{"compound": "GaAs", "space_group": "P63/mmc", "method": "DFT-PBEsol", "crystallographic density Dx [g cm⁻³]": 6.378, "average nearest-neighbour interatomic distance [Å]": 2.662, "lattice constant a [Å]": 3.692, "cell parameter along the c axis [Å]": 6.379, "average nearest-neighbor distance at the 6-coordinate Ga site [Å]": 2.662, "expt.": "GaAs (cubic, F-43m): density = 5307 kg/m³, or 5.307 g/cm³ (single crystal)"}
{"compound": "TiNbO4", "space_group": "P-4m2", "method": "DFT-PBE", "net magnetization [μ_B/atom]": 0.14}